Computed values

formula & space group & functional & net spin moment [μB per atom] \\
\hline
Zr3Zn11 & Immm & r2SCAN & 0.00 \\
Y₃PSe₂ & Immm, no. 71 & r2SCAN & 0.00 \\
Zr₅In₃Ga intermetallic & P6₃/mcm, no. 193 & r2SCAN & 0.00 \\
tantalum gallium boride (Ta₅GaB₂) & I4/mcm, no. 140 & r2SCAN & 0.00 \\